Compound  Space group  System  Functional  Remark  Result
Ba3SrSb2O9  P-1  300 K  r2SCAN  -  lattice thermal conductivity 0.78 W m⁻¹ K⁻¹; κL (isotopically pure) 0.78 W m⁻¹ K⁻¹; lattice thermal conductivity of a polycrystal with 100 nm grains 0.76 W m⁻¹ K⁻¹; lattice component of thermal diffusivity 0.38 mm²/s; CV per unit volume 2.07 MJ/(m³ K); anharmonic phonon line width in % of frequency (heat-capacity-weighted average) 5.8
CH3Cl3Te  P2_1/c  -  r2SCAN+rVV10 and r2SCAN  -  ν of the strongest IR band 186 cm^-1; highest infrared intensity among the vibrational modes 209 km/mol; total infrared absorption intensity 1148 km/mol; maximum polar LO phonon wavenumber 3182 cm^-1
Zn2SnGeAs4  I-4  at 300 K  r2SCAN  -  a-axis lattice thermal conductivity of a single 100 nm grain 6.4 W m⁻¹ K⁻¹; single-grain lattice thermal conductivity κl (b axis, 100 nm grain) 6.4 W m⁻¹ K⁻¹; κL along c in a single 100 nm grain 6.0 W m⁻¹ K⁻¹
CuGa4AlTe8  P-42m  -  r2SCAN and r2SCAN+rVV10  -  static dielectric constant 12.7
SrLa2Ag3  P4/mmm  -  r2SCAN  -  ħω_p 4.3 eV; rms electron speed at EF 0.51 ×10⁶ m/s; N_↑(EF) + N_↓(EF) 0.77 per eV per atom; electron–phonon mass-enhancement parameter λ 0.59; transport electron-phonon coupling constant 0.59; phonon energy at 50% of the integrated transport EPC strength λtr 6.7 meV
wurtzite BeSe  P63mc  -  r2SCAN  -  averaged Be self-IFC 126 N/m; averaged Se self-IFC 171 N/m
Zr6N  P-31m  -  r2SCAN  -  averaged Zr self-IFC 137 N/m; averaged N self-IFC 176 N/m
AgRhS2  P21/m  -  r2SCAN  without LO-TO splitting  highest phonon wavenumber at q = 0 (without LO–TO splitting) 397 cm^-1